- caesium-I: r2SCAN+D3 elastic constant C33 2.3 GPa, elastic constant C44 1.3 GPa, elastic constant C66 1.3 GPa; vs experimental value: C44 1.5 GPa (bcc, 298 K)
- uvarovite (Ca3Cr2Si3O12): rev-vdW-DF2 elastic constant C33 291 GPa, elastic constant C44 79.6 GPa, elastic constant C66 79.6 GPa; vs experimental value: C44 84 GPa (uvarovite, garnet, single crystal, 298 K)
- chalcopyrite AgGaS2 (I-42d): r2SCAN elastic constant C33 78.6 GPa, elastic constant C44 23.7 GPa; vs experimental value: C33 75.8 GPa (chalcopyrite, Brillouin scattering), C44 24.1 GPa (tetragonal, single crystal, 298 K)
- B2 caesium iodide: vdW-DF3-opt2 elastic constant C33 26.5 GPa, elastic constant C44 9.0 GPa, elastic constant C66 9.0 GPa; vs experimental value: C44 6.2 GPa (cesium chloride, single crystal)